Computed values

3C-SiC (F-43m), Co on Si's site, 3C polytype, charge -2, spin 3/2, about Td symmetry; r2SCAN on HSE06 geometries; total net spin on carbon atoms 0.52 electrons; total net spin on cobalt atoms 2.15 electrons; total net spin on silicon atoms 0.33 electrons